{"formula": "transition state in the aqueous cleavage of the Zr-N bond of Zr(OH)3-NH2 (a cluster model of the oxidised surface of a nitride of Zr) by acid hydrolysis with H3O⁺", "case": "3 further explicit waters, etchant at 1 mol/L, hydrolysis; at this point: Zr-N breaks and H transfer", "xc": "B3LYP-D4/C-PCM", "length of the Zr–N bond to the leaving group [Å]": 2.982, "modulus of the imaginary frequency ωi [1/cm]": 184}